First-principles data

| compound | system | method | remark | E_ads (negative for stable adsorption) [eV] |
|---|---|---|---|---|
| SiMe3(NMe2) adsorbed on α-cristobalite SiO2(101) with 4.9 Si-CH3 per nm² | coverage 0.61 per nm², intact | RPA@PBEsol//r2SCAN+rVV10 | not checked against measurements | -0.29 |